First-principles data

crystal, space group, method, result
WMo2Ni, "I4/mmm, tetragonal", HSE, DOS within ~0.2 eV of EF 0.671 states/eV per atom; mean carrier speed at the Fermi energy 4.441 10⁵ m/s
NaCaBi, "F-43m, cubic", HSE, calculated smallest direct gap 1.567 eV
MgHg4STe4, I-4m2, MACE-MPA-0 (machine-learned potential), K0 37 GPa
Ca3SnGe2Te6, P1, r²SCAN, hole eff. mass (directional harmonic avg.) 0.196 m₀; formation energy referenced to the Pm phases of CaGeTe2 and CaSnTe2 -0.095 meV per atom